Computed values

Compound; System; Theory; Distance from Mn to Si (the 4 nearest Si) [Å]; Stretching force constant between Mn and Si (the 4 nearest Si) [eV/Å²]; Distance from Mn to C (the 6 nearest C) [Å]; Stretching force constant between Mn and C (the 6 nearest C) [eV/Å²]
β-carborundum; interstitial manganese (Mn_i), charge +1; r²SCAN; 2.07; 15.8; 2.18; 5.6